vanadium molybdenum silicide (V₆Mo₅Si) (space group Immm) was studied in r²SCAN, where its states at the Fermi level equals 0.60 per eV per atom.